formula	space group	case	method	remark	highest zone-center phonon frequency [cm-1]
ScSbS	P4/nmm	-	PET-OMat-S (machine-learned potential)	without LO-TO splitting	286
Zr4HfSiN2	No. 187	-	GGA-PBEsol	without LO-TO splitting	515
LiSc4Co2	R-3m	-	PET-OMat-S (machine-learned potential)	without LO-TO splitting	418
SrPtCuZn	R3m	-	HSE	without LO-TO splitting	210
InBi	P4/nmm	+4.5% biaxial strain in the (100) plane	GGA-PBEsol	without LO-TO splitting	118
LiRuC2O6	No. 148	-	PET-OMat-S (machine-learned potential)	without LO-TO splitting	1333
NaBaHgSb	No. 216	-	LDA	without LO-TO splitting	128
Zr2PtPdGa2	P-6m2	-	SevenNet-l3i5 (machine-learned potential)	without LO-TO splitting	208